bixbyite In2O3, pair made of Zn on the In site and Ge on the In site | HSE06 | net spin magnetic moment m_s at defect charge +1: 1 Bohr magnetons | net spin magnetic moment m_s at defect charge 0: 0 Bohr magnetons
hexagonal BN, pair made of a B vacancy defect and Be on the B site | HSE06 (remark: Be_B–v_B(0) can rearrange into a lower defect; Be_B–v_B(0) has rearranged away from the named sites; Be_B–v_B can rearrange into a lower defect) | net spin magnetic moment m_s at defect charge 0: 2 Bohr magnetons
zinc-blende GaAs in F-43m, vacancy of As next to a vacancy of Ga | HSE06 | net spin magnetic moment m_s at defect charge +1: 1 Bohr magnetons | net spin magnetic moment m_s at defect charge 0: 0 Bohr magnetons | net spin magnetic moment m_s at defect charge -2: 0 Bohr magnetons
baddeleyite (ZrO2), pair made of N on the O site and La on the Zr site | HSE06 (remark: the host may rearrange around La_Zr–N_O(+5); La_Zr–N_O(+5) may not be converged) | net spin magnetic moment m_s at defect charge +5: 1 Bohr magnetons
monoclinic HfO2 in P2_1/c, #14, pair made of Sn on the Hf site and N on the O site | HSE06 | net spin magnetic moment m_s at defect charge +4: 1 Bohr magnetons | net spin magnetic moment m_s at defect charge +2: 1 Bohr magnetons | net spin magnetic moment m_s at defect charge +1: 0 Bohr magnetons | net spin magnetic moment m_s at defect charge -1: 0 Bohr magnetons
hexagonal La2O3 in P-3m1, #164, pair made of a La vacancy defect and Y on the La site | HSE06 | net spin magnetic moment m_s at defect charge -3: 0 Bohr magnetons
HfZrO4 in Pc, #7, pair made of W on the Hf site and Al on the Hf site, chemically ordered alloy | HSE06 | net spin magnetic moment m_s at defect charge +2: 1 Bohr magnetons | net spin magnetic moment m_s at defect charge +1: 0 Bohr magnetons | net spin magnetic moment m_s at defect charge 0: 1 Bohr magnetons | net spin magnetic moment m_s at defect charge -1: 2 Bohr magnetons | net spin magnetic moment m_s at defect charge -2: 3 Bohr magnetons
zinc-blende GaSb in F-43m, interstitial H | HSE06 (remark: the host may rearrange around H_i(-1)) | net spin magnetic moment m_s at defect charge -1: 0 Bohr magnetons
α-Al2O3, pair made of Ti on the Al site and C on the Al site | HSE06 (remark: C_Al–Ti_Al(-4) has rearranged away from the named sites; the host may rearrange around C_Al–Ti_Al(-4)) | net spin magnetic moment m_s at defect charge -4: 0 Bohr magnetons
anatase (TiO2), pair made of an O vacancy defect and N on the O site | HSE06 (remark: N_O–v_O(+1) is lower with its parts further apart; a level of N_O–v_O may be missing) | net spin magnetic moment m_s at defect charge +1: 0 Bohr magnetons
diamond-cubic Ge, pair made of substitutional Ga and substitutional Ga | HSE06 | net spin magnetic moment m_s at defect charge -2: 0 Bohr magnetons
4H-SiC in P63mc, P on C's site next to interstitial O | HSE06 | net spin magnetic moment m_s at defect charge -1: 0 Bohr magnetons
wurtzite ZnO, pair made of a Zn vacancy defect and Ga on the Zn site | HSE06 | net spin magnetic moment m_s at defect charge +1: 2 Bohr magnetons | net spin magnetic moment m_s at defect charge 0: 1 Bohr magnetons | net spin magnetic moment m_s at defect charge -1: 0 Bohr magnetons
argutite (GeO2), Ge vacancy defect | HSE06 (remark: the host may rearrange around v_Ge(-1); v_Ge can rearrange into a lower defect) | net spin magnetic moment m_s at defect charge -1: 1 Bohr magnetons
wurtzite AlN in P63mc, Si on Al's site next to Zr on Al's site | HSE06 | net spin magnetic moment m_s at defect charge +2: 0 Bohr magnetons | net spin magnetic moment m_s at defect charge +1: 1 Bohr magnetons | net spin magnetic moment m_s at defect charge 0: 2 Bohr magnetons
wurtzite GaN in P63mc, C on Ga's site next to interstitial F | HSE06 (remark: C_Ga–F_i can rearrange into a lower defect) | net spin magnetic moment m_s at defect charge +1: 1 Bohr magnetons | net spin magnetic moment m_s at defect charge 0: 0 Bohr magnetons